Computed values

Task: estimate the DFT-HSE06 result for Cd5BeS3Te3 in Cm.
Answer: calculated E_g 1.7 eV

Q: What does HSE12s give for Ba3MnSb2O6 in P-3m1 (at 9 GPa)?
A: The calculated E_g is 0.0 eV.

Q: What does DFT-r2SCAN give for CaGeSe2O8 in R-3m (on the lattice of CaGeS2O8)?
A: The calculated E_g is 2.1 eV.

Task: estimate the MS2 result for Mo5Al2C2N in R-3m (at 10 GPa).
Answer: calculated E_g 0.0 eV

Q: What does OFR2 give for LiMoPO in Pmma (+2.4% biaxial strain in the (100) plane)?
A: The calculated E_g is 0.0 eV.

Task: estimate the DFT-r2SCAN result for WB in I41/amd (on the lattice of MnB).
Answer: calculated E_g 0.0 eV
In the lab, unstrained WB (β, orthorhombic Bf CrB-type, Cmcm) shows a band gap of 0 eV (metallic, no gap).

Q: What does vdW-DF2 give for ordered NaSe0.5S0.5 in P6_3mc (-1.6% biaxial strain in the (10-10) plane)?
A: The calculated E_g is 0.9 eV.

Q: What does HISS give for BaF2 in P4/nmm?
A: The calculated E_g is 9.4 eV.
Experimentally, BaF2 (fluorite, Fm-3m) has a band gap of 10.59 eV (low temperature).